Calculated properties

Crystal & Symmetry & System & Method & Remark & Substitution energy E$_{sub}$ [eV] \\
\hline
MgScTiS$_{4}$ & Imma, no. 74 & Sn$_{Ti}$ center, 1 out of 4 & HSE06 & - & 3.46 \\
SrZnBiF & P4/nmm & Te substituting for Bi, 1 in 8 & SevenNet-l3i5 (machine-learned potential) & doubtful: it relaxed to a cell whose proportions differ from the given one's by over 8% & -1.25 \\
RuLaCa$_2$O$_6$ & #7 & Sr on the Ca site (SrCa) (6-fold site), 1 in 8 & SevenNet-l3i5 (machine-learned potential) & not the ground state & 0.85 \\
Pt$_{2}$NiAl$_{3}$ & P-4m2, no. 115 & Ga$_{Pt}$ center, 1 out of 8 & r2SCAN+rVV10 & doubtful: it includes the strain energy of another functional's geometry & 1.96 \\
W$_{3}$B$_{2}$ & P4/mbm, no. 127 & Ga$_{B}$ center, 1 out of 12 & r2SCAN+SOC & doubtful: it includes the strain energy of another functional's geometry & 2.45 \\
Na2LiScCl6 & R3 & Sr substituting for Na (site 2 of 2), 1 in 6 & r²SCAN & - & -0.57 \\
YZr$_{4}$Ru$_{5}$ & P4/mmm, no. 123 & Hf$_{Y}$ center, 1 out of 4 & rev-vdW-DF2 & doubtful: it includes the strain energy of another functional's geometry & -0.67 \\
B2 CoSi & - & Au$_{Co}$ center, 1 out of 16 & optB88-vdW & doubtful: it includes the strain energy of another functional's geometry & 3.14 \\
Co$_{3}$Sn$_{7}$ & Im-3m, no. 229 & Sb$_{Sn}$ center (7-fold site), 1 out of 28 & HSE06 & - & 0.27 \\
CuAl$_{7}$ & P4/mmm, no. 123 & Co$_{Cu}$ center, 1 out of 4 & HSE06 & doubtful: it includes the strain energy of another functional's geometry & 0.03 \\
Hf$_{3}$Pd$_{4}$Bi$_{2}$Sb$_{2}$ & Fmm2, no. 42 & Sc$_{Hf}$ center (site 2 of 2), 1 out of 9 & HSE06 & - & -0.57 \\
Au$_{3}$In$_{3}$Sb & R-3, no. 148 & Cd$_{In}$ center, 1 out of 12 & vdW-DF-C09 & doubtful: it includes the strain energy of another functional's geometry & 0.11 \\